First-principles data

When Re3P (I-42m) is calculated with r²SCAN, the volume is 14 Å³/atom.
We ran PET-OMat-S+D3(BJ) (machine-learned potential) on InGaAlN3 (P21) and found that its energy of formation is -0.7 eV/atom.